(010) gallium orthotantalate surface (Pbcn), 11.6 Å film | r2SCAN+D3(BJ) | electron affinity: 3.61 eV